Computed values

r2SCAN+rVV10 run on single Pt atom adsorbed on the Au(111) surface at a biaxial tensile strain of 3% finished: distance to the closest Au atom at the energetically most favorable site = 2.57 Å, height above the topmost atom of the clean surface at the most stable adsorption site = 1.64 Å, QTAIM (Bader) charge at the minimum-energy site = -0.16 e, adatom spin moment magnitude (Hirshfeld) at the preferred adsorption site = 0.00 μ_B, E(hcp) − E(fcc) = 0.144 eV